DFT results

BaMnSb₂ [P4/nmm, tetragonal] / B3PW91 / magnetic moment per atom: 0.0 μ_B/atom